DFT results

Within DFT-PBEsol, a V_{Si} (q = 0) center (next to 3 Ge and 1 Si) in ordered Si0.5Ge0.5 [P-3m1] (under -1.2% of biaxial strain in the (0001) plane, 32-atom cell, Si-rich) is found to have a formation energy E_f of 2.15 eV.

ordered Zr0.5Ti0.5O2 [P21/m] was studied in DFT-PBEsol, where its shortest interatomic distance d_min equals 1.739 Å.

Within DFT-r2SCAN, the (100) surface plane of CaPd2As2 [I4/mmm] (6.4 Å film) is found to have a γ_surf of 0.90 J m⁻².

The (100) surface plane of AlTaO4 [C2/m] (11.6 Å film) was studied in DFT (LDA), where its theoretical band gap equals 3.79 eV.

A V_{H} (q = 0) center in a sheet of LiOH (24-atom cell) was studied in SCAN (remark: doubtful), where its E_vac − E_VBM equals 5.71 eV.

Experimentally, AgCl (Fm-3m) has an electron affinity of 3 eV. Within PBE0@PBE, the (001) surface of rock-salt AgCl [Fm-3m] (16.3 Å film) is found to have a conduction band minimum below the vacuum level of 3.66 eV.

Within PET-MAD-S 1.6 (machine-learned potential), the (110) surface plane of TiNbRu2 [Fm-3m] (8.8 Å film) is found to have a γ_surf of 2.37 J m⁻².

A sheet of 1T-HfSe2 [P-3m1] (4 layers) was studied in PBE+D3(BJ), where its cleaving energy equals 0.47 J m⁻².

SiGe2N4 [I-42d] was studied in DFT-r2SCAN, where its a-axis length equals 6.726 Å and its lattice parameter c equals 6.613 Å.

3R-MoS2 was studied in LDA (VWN), where its theoretical band gap equals 0.82 eV.

Experiment gives ZrC (Fm-3m) a bulk modulus of 206 GPa (298 K). rock-salt ZrC was studied in DFT-PBEsol, where its B0 equals 237 GPa.

Bi2Sb2S3Se3 [Pm] was studied in PBE+D3(BJ), where its a-axis length equals 11.20 Å, its b-axis length equals 3.969 Å, its lattice parameter c equals 11.52 Å and its conventional unit-cell parameter β equals 91.04 deg.